Simulation summary

GGA-PBEsol gives CdYCu [P-62m] a mean atomic volume of 20 Å³ per atom.
MS-PBEl predicts that Ca2Al3Ga5 [C222] (remark: doubtful: it includes the strain energy of another functional's geometry) has a mixing energy relative to CaAl4 and CaGa4 in the I4/mmm structure of -37.94 meV atom⁻¹.
r²SCAN+rVV10 gives SrFeRuO6 [P312] a maximum spin magnetic moment on a single atom of 2.599 μ_B.
HSE gives the V_Sn⁰ defect in La4SnSbSe2 [P2/m] (32-atom cell, from the pure elements) (remark: doubtful: it includes the strain energy of another functional's geometry) a formation enthalpy of 2.6 eV.
DFT-LDA gives a SiSn(001) slab [I213] (10.7 Å film, hydrogen-capped) a DOS within ~0.2 eV of EF of 0.123 states/eV per atom.
r²SCAN gives a Pt2GaSi(001) slab [P21/m] (18.7 Å film) a DOS within ~0.2 eV of EF of 0.289 states/eV per atom.
r²SCAN predicts that Zn substituting for Pd in Sc4RhPd2In [R-3m] (1 in 8) has a DOS within ~0.4 eV of EF of 0.591 states/eV per atom.
HSE gives a SrOs2O6(10-11) slab [P-31m] (13.6 Å film) a computed Eg of 0.0 eV.
GGA-PBEsol gives ZrTiGe [P-62m] (remark: without LO-TO splitting) a highest-frequency Γ mode without LO–TO splitting of 310 cm^-1.
mBEEF predicts that a Pt3Sn4(001) slab [C2/m] (16.2 Å film) has a DOS within ~0.2 eV of EF of 0.436 states/eV per atom.
r²SCAN predicts that the (10-11) surface of Ta3C2 [R-3c] (9.0 Å film) has an E_vac − EF of 3.6 eV.
GGA-PBEsol gives the Zn_Cu defect in DyCu4Al8 [C2/m] (1 in 8) a DOS within ~0.4 eV of EF of 0.598 states/eV per atom, a spin polarization near EF of -54.10 %, a net spin magnetisation per cell of 8.924 μ_B and a maximum spin magnetic moment on a single atom of 4.545 μ_B.